Calculated properties

Mo2Cu2O5 [P2/m] | r²SCAN | heat of formation: -1.56 eV per atom
Ni2Y2S5 [Pnma] | r²SCAN+rVV10 | heat of formation: -1.50 eV per atom